Compound, Space group, Case, Theory, Remark, Result, experiment
AgAlGaNaO₄, P2₁, -, r²SCAN+rVV10, -, shear modulus μ 34 GPa; Young's modulus E 92 GPa, -
Co₂MnSn(311), Fm3̄m, -, r2SCAN, -, surface formation energy 1.72 J m-2, -
AlInSb₂, I4̄2d, "temperature: 300, bands: hse06, carriers: holes, doping: 19", "AMSET without the carriers' screening of phonons (r²SCAN's bands fitted to HSE06's, with spin-orbit coupling)", -, hole mobility at room temperature (AMSET) 343 cm²/(V s); AMSET-calculated p-type mobility at room temperature along the axis with the second-highest mobility 336 cm²/(V s); relative contribution of polar optical phonons to hole scattering in the pure crystal at room temperature 87 %; intrinsic hole–polar-phonon scattering rate at room temperature 12.4 per ps; AMSET-calculated mobility at room temperature for a hole concentration of 10¹⁹ cm⁻³ 170 cm²/(V s); electrical conductivity σ computed with AMSET for 10¹⁹ cm⁻³ hole doping at room temperature 273 S/cm, "Al0.5In0.5Sb (alloy, F-43m): hole mobility = 80 cm²/(V s) (298 K)"
AgAuGa2Te4, I-4, -, HSE06+D3, -, theoretical min. direct gap 0.90 eV; density 6.86 g cm⁻³; energy above the lowest-energy combination of other phases 12 meV per atom, -
CdGaSSb, Pmn2₁, temperature: 300, r2SCAN, -, "max. principal κL (300 K, BTE, r2SCAN) 9.92 W/mK; isotropic average of the lattice thermal conductivity tensor at room temperature without isotopic disorder (phonon Boltzmann equation, r2SCAN meta-GGA) 8.74 W/mK; proportion of heat-carrying phonon scattering due to four-phonon interactions in an r2SCAN BTE calculation at room temperature 14.4 %; phonon mean-free-path at a normalised accumulated thermal conductivity of 0.5 at room temperature (Peierls–Boltzmann equation, r²SCAN) 163.8 nm; lattice contribution to the thermal conductivity along a at room temperature (Boltzmann transport, r2SCAN functional) 9.92 W/mK; b-axis κl at room temperature obtained by solving the BTE with the r²SCAN functional 7.08 W/mK", -
Cs₈Sb₄Sn, Fd3̄m, -, HSE06, -, theoretical band-gap energy 0.55 eV, -
LaO₉PbSi₃Tl, P1̄, -, r2SCAN, -, B0 52 GPa, -
ScSe, P6₃/mmc, spin-orbit: if heavy, linear response in r²SCAN, -, electron-phonon coupling constant 0.34, -
AlInSe₃, Cm, "bands: hse06, direction: fastest, kelvin: 300, field: 100, length: 50", ensemble Monte Carlo (on r²SCAN's valleys corrected by HSE06), -, mean electron velocity over the first 50 nm of travel (E = 100 kV/cm) 2.43 10⁷ cm/s; μe along the field (Monte Carlo) 440 cm²/(V s), -
MgS₇Ti₄, P3̄m1, -, r²SCAN+rVV10, -, plasma frequency for light polarized along b 1.95 eV; intraband plasma frequency for c-axis polarisation 0.01 eV; free-carrier plasma frequency along the direction where it is highest 1.95 eV, -
B₂MnO₆Sn, R3̄, -, r²SCAN+U, -, E_form -2.38 eV atom⁻¹, -
CoTc, Pmma, -, r2SCAN, -, magnetization M 0.00 Bohr magnetons per atom, -
coloradoite (HgTe), -, -, r²SCAN+rVV10, "only rough, in a semimetal", "Ep,mid/Ep,max of the three principal plasma energies 1", -
Sc2Pt2SnTe, I-42d, -, "Meep, on r²SCAN with the gap of HSE06", -, extinction ratio of the wire grid at 365 nm 34.8 dB; wire grid polarizer transmission (365 nm) 64 %, -
Mn2Fe2Al2Si5, P-4c2, -, r2SCAN, -, maximum atomic magnetic moment μ_max 0.96 Bohr magnetons; saturation magnetisation μ_0M_s 0.00 T, -
Cd₂HgSb₄Zn, P2₁, -, HSE06, -, magnetization M 0.00 Bohr magnetons per atom, -
CSi, P3̄m1, -, r2SCAN, -, B0 219 GPa, "CSi (phase not stated): bulk modulus = 221.14 GPa (ceramic, 298 K, hot-pressed)"
F₃N, Pa3̄, -, r²SCAN+rVV10, -, density 2.16 g cm⁻³; energy above the lowest-energy combination of other phases 6 meV per atom; E_coh 2.43 eV atom⁻¹, -
HfSSe(112̄0), P3m1, -, r²SCAN+D4, -, surface formation energy 0.92 J m-2, -
Cl₂Se₂Zn₃, P4̄m2, -, HSE06, -, theoretical band-gap energy 3.24 eV, -
AlGaN₂, R3m, -, r2SCAN, -, magnetization M 0.00 Bohr magnetons per atom, -
MgNb4O10, P1, -, Boltzmann equation in r²SCAN, -, "ratio of coherence conductivity κc to total lattice thermal conductivity κL at room temperature (BTE with the r2SCAN functional) 6.61 %; lattice thermal conductivity anisotropy ratio κ_max/κ_min at room temperature (BTE, r2SCAN) 1.45; lattice contribution to the thermal conductivity along the least conducting axis at room temperature, calculated by solving the BTE with the r²SCAN functional 5.11 W/mK; r2SCAN Boltzmann-equation mean phonon linewidth relative to frequency at room temperature 1.68 %; BTE-calculated mean phonon thermal conductivity κph at room temperature using the r²SCAN functional 6.05 W/mK", -
Bi₅Pd₃Te, I4mm, -, PBEsol, -, density 11.52 g cm⁻³; energy above the lowest-energy combination of other phases 105 meV per atom; electronic density of states at the Fermi level N(EF) 0.45 per eV per atom, -
Ba₂Sb₄Si, I4̄2d, "temperature: 300, carriers: electrons, doping: 19", r2SCAN, -, ħω_po 11 meV; longitudinal elastic stiffness given to AMSET 56 GPa, -
FeNaS₂, I4̄2d, -, r2SCAN, -, shear modulus μ 10 GPa; Young's modulus E 27 GPa, -
SrIrAs, P4/nmm, -, r²SCAN+rVV10, -, B0 41 GPa, -
Cl₆TiV₂, P3̄1m, -, r²SCAN+U+rVV10, -, "energy gain of noncollinear order over the lowest collinear state 0.0 meV per magnetic atom; noncollinear stabilization energy with the crystal structure held fixed 0.0 meV per magnetic atom; E(lowest coplanar or collinear) − E(noncoplanar) 0.0 meV per magnetic atom; energy lowering from the trial's own spin structure to the most stable one found, whether collinear or non-collinear 0.0 meV per magnetic atom; net magnetic moment per magnetic atom with unconstrained spin directions 1.33 Bohr magnetons; magnetization allowing for noncollinear spins 0.23 T", -
Co₇GaNi₈, I4/mmm, -, r2SCAN, -, density 9.17 g cm⁻³; energy above the lowest-energy combination of other phases 41 meV per atom; E_coh 4.62 eV atom⁻¹; electronic density of states at the Fermi level N(EF) 0.66 per eV per atom, -
KMg₄Te₆Y, P3̄m1, temperature: 300, "Boltzmann equation in PET-MAD, on a structure that the potential relaxed and DFT didn't", -, "wave-like tunneling fraction of κL at room temperature from the Boltzmann transport equation with a machine learning potential 2.00 %; proportion of heat-carrying phonon scattering due to 4-phonon interactions at room temperature (Peierls-Boltzmann equation, machine-learning force field) 15.0 %; mean free path above which phonons carry half of the heat at room temperature (Boltzmann transport, machine-learned potential) 40.9 nm; 300 K lattice thermal conductivity (LTC) along a from the Peierls–Boltzmann equation using a machine-learned potential 5.77 W/mK; κL along b at room temperature (BTE, MLIP) 5.77 W/mK; lattice thermal conductivity along the c axis at room temperature (BTE, MLIP) 1.79 W/mK", -
Zn2SnGeN4, Pc, -, DD-r²SCANH with spin-orbit coupling, -, offset of the lowest direct gap above the band gap computed with DD-r²SCANH 0.00 eV, -
Ga2SeS, P2/m, -, r²SCAN+rVV10, -, magnetization M 0.00 Bohr magnetons per atom, -
As₃Mg₆P, P3̄m1, -, r²SCAN+rVV10, -, E_form -0.76 eV atom⁻¹, -